Calculated properties

Task: estimate the DFT (r2SCAN) result for Nb₂Co₃Ge [P6₃/mmc].
Answer: formation energy ΔEcp relative to the most competing phases 53 meV per atom and density of states at the Fermi level 0.63 per eV per atom

Q: What does an optimally tuned hybrid (PBE-based) give for RbCuHfSeS2 [Cmcm]?
A: The tuned SR EXX fraction is 31.4 % and the mean-square spread of the Wannier orbital chosen for optimal tuning is 2.68 Å².

Q: What does DFT (r2SCAN) give for Ta₄GaC₃ [P6₃/mmc]?
A: The shear modulus is 158 GPa and the Young's modulus (Y) is 392 GPa.

Task: estimate the hybrid DFT (HSE06) result for HfTe₈Cl₆ [P-1].
Answer: calculated energy gap 1.38 eV